Simulation summary

Formula	System	Theory	Remark	Result
gaseous B(CF3)Cl	name: chloro(trifluoromethyl)boron	ωB97M-V//ωB97X-D3(BJ)	not checked against measurements; a ground state's spin is unsure	adiabatic electron affinity (AEA) 1.62 eV
an isolated pair of neutral Ca and Ti atoms	lowest electronic state found, relative to the separate atoms	scalar-relativistic r2SCAN	not checked against measurements; r2SCAN's free Ti atom has a configuration that isn't the lowest in CCSD(T)	interaction energy at a separation of 2.4 Å -0.389 eV
W on Ta's site in amorphous Ta50Si20N30	mean over sites	PBEsol on r2SCAN geometries	not checked against measurements; a learned potential made the glass; the electronic state varies in some hops; sites were chosen for an easy hop of the host's atom	jump barrier into an adjacent tantalum vacancy 1.97 eV; vacancy-assisted diffusion activation energy measured from the Ta self-diffusion value (difference of migration barriers, less the binding to the vacancy) 0.13 eV
amorphous MgSiO$_3$ network	reaction Mg-O + HF → Mg-F + H-O of one molecule with one Mg-O bond, attack at Mg in 5-fold O coordination, leaving O attached to 1 Si and 1 Mg with a bond angle of 148°, at one 1.86 Å bond selected for a low-energy TS	r2SCAN+rVV10	a learned potential made the glass; the molecule falls apart with no barrier; the attacked bond doesn't fully break	zero-point contribution to the energy of reaction (referenced to the isolated molecule and pristine glass) 0.06 eV